DFT results

| crystal | space group | case | method | distance between the Ni-Ni neighbours that the load stretches most (at 0% tensile strain) [Å] | distance between the Ni-Ni neighbours that the load stretches most (at 1% tensile strain) [Å] | distance between the Ni-Ni neighbours that the load stretches most (at 2.5% tensile strain) [Å] | distance between the Ni-Ni neighbours that the load stretches most (at 5% tensile strain) [Å] | distance between the Ni-Ni neighbours that the load stretches most (at 7.5% tensile strain) [Å] | distance between the Ni-Ni neighbours that the load stretches most (at 10% tensile strain) [Å] |
|---|---|---|---|---|---|---|---|---|---|
| Ni | Fm-3m, cubic | stretched along [111], otherwise unconstrained | DFT-PBEsol | 2.450 | 2.465 | 2.487 | 2.525 | 2.564 | 2.604 |